Cs3AuTe (Cmc2_1)
functional: DFT-PBE
E_form: -0.70 eV atom⁻¹